Calculated properties

r2SCAN meta-GGA gives rhombohedral CoZr<sub>7</sub>Br<sub>6</sub> (space group R-3) a crystal density of 5.49 g/cc, a signed distance to the hull of all other phases (positive above) of 223 meV atom⁻¹ and a cohesion energy of 4.58 eV atom⁻¹.
r2SCAN meta-GGA gives tetragonal LiMg<sub>4</sub>RhF<sub>12</sub> (space group I4<sub>1</sub>md) a rigidity modulus of 42 GPa and a tensile modulus of 108 GPa.
r²SCAN+rVV10 gives rhombohedral TlHoTe<sub>2</sub>(0001) surface (space group R-3m) (against: TiO2) (remark: 4f levels left out) a depth of the valence band maximum below the vacuum level in semilocal DFT of 3.30 eV and an electron affinity (semilocal DFT) of 2.55 eV.
r2SCAN meta-GGA predicts that Ni2ZrSn (space group Fm-3m) has an average energy of a set of vacancies of 0.37 eV.
r2SCAN meta-GGA gives orthorhombic K<sub>2</sub>(NO<sub>2</sub>)(NO<sub>3</sub>) (space group Pmc2<sub>1</sub>) a crystal density of 2.02 g/cc, a signed distance to the hull of all other phases (positive above) of 16 meV atom⁻¹ and a cohesion energy of 3.85 eV atom⁻¹.
PBE0 gives monoclinic Li<sub>47</sub>TcO<sub>23</sub>N (space group Pm) a formation energy from the elements of -1.68 eV atom⁻¹.
r2SCAN meta-GGA gives rhombohedral Pd<sub>8</sub>BrF<sub>15</sub>(12-32) surface (space group R3) (remark: may be polar) a γ<sub>surf</sub> of 0.58 J/m^2.
HSE06 hybrid DFT predicts that monoclinic NaLiBiSbSe<sub>4</sub> (space group P2/m) has a calculated energy band gap of 1.35 eV.
r2SCAN meta-GGA gives tetragonal PdAu<sub>6</sub>Cd(112) surface (space group I4/mmm) a work function Φ of 4.90 eV.
r2SCAN meta-GGA predicts that orthorhombic CsLaCdTe<sub>3</sub> (space group Cmcm) has a rigidity modulus of 9 GPa and a tensile modulus of 23 GPa.
r²SCAN+U predicts that orthorhombic NiThO<sub>3</sub> (space group Pnma) has a bulk modulus B<sub>0</sub> of 178 GPa.
r2SCAN meta-GGA predicts that monoclinic K<sub>2</sub>ZrO<sub>2</sub>(O<sub>2</sub>) (space group C2/c) has a crystal density of 3.32 g/cc, a signed distance to the hull of all other phases (positive above) of 41 meV atom⁻¹ and a cohesion energy of 4.99 eV atom⁻¹.
r²SCAN+U predicts that triclinic Cu<sub>3</sub>Al<sub>4</sub>O<sub>8</sub> (space group P-1) has a calculated smallest direct band-gap energy E<sub>g</sub>,dir of 1.13 eV.
HSE06 hybrid DFT predicts that orthorhombic NaAlTe<sub>2</sub> (space group Fdd2) has a calculated smallest direct band-gap energy E<sub>g</sub>,dir of 3.02 eV and a calculated band gap in the presence of spin-orbit coupling of 2.77 eV.
r2SCAN meta-GGA predicts that orthorhombic AgC<sub>4</sub>N<sub>3</sub> (silver tricyanomethanide) (space group Ima2) has a r2SCAN high-frequency relative permittivity of 3.34.
Measurements on LaNbO4 (fergusonite, C2/c) find a refractive index of 2.077 (single crystal, least principal value). r²SCAN, of the electrons alone, at long wavelengths gives tetragonal LaNbO<sub>4</sub> (lanthanum niobate) (space group I4<sub>1</sub>/a) a birefringence magnitude of 0.049 and a refractive index of 2.081.
r²SCAN+rVV10 predicts that TlBa2AgTe3 (space group Cmce) has a crystal density of 6.16 g/cc and a cohesion energy of 3.74 eV atom⁻¹.
r²SCAN+rVV10 predicts that triclinic Sc<sub>3</sub>Ge<sub>6</sub>SbTe<sub>12</sub>(-212) surface (space group P-1) has a γ<sub>surf</sub> of 0.41 J/m^2.
r2SCAN meta-GGA predicts that rhombohedral Mg<sub>3</sub>Hf<sub>5</sub>O<sub>13</sub> (space group R-3) has a crystal density of 8.07 g/cc, a signed distance to the hull of all other phases (positive above) of 106 meV atom⁻¹ and a cohesion energy of 6.98 eV atom⁻¹.
r2SCAN meta-GGA predicts that monoclinic HfGe<sub>4</sub>O<sub>10</sub> (space group C2/m) has a volume per atom of 10.6 Å3/atom.
r²SCAN+rVV10 gives monoclinic V<sub>8</sub>GaC<sub>4</sub>(001) surface (space group C2/m) a γ<sub>surf</sub> of 2.81 J/m^2.
r²SCAN+rVV10 gives cubic LiPdCuSn (space group F-43m) a bulk modulus B<sub>0</sub> of 109 GPa.
r2SCAN meta-GGA predicts that pyrochlore Hg<sub>2</sub>Ta<sub>2</sub>O<sub>7</sub> has a rigidity modulus of 82 GPa and a tensile modulus of 214 GPa.
r²SCAN+rVV10 predicts that hexagonal CsY<sub>6</sub>Ni<sub>3</sub>Si<sub>3</sub>Cl<sub>6</sub> (space group P-62m) has a rigidity modulus of 17 GPa and a tensile modulus of 42 GPa.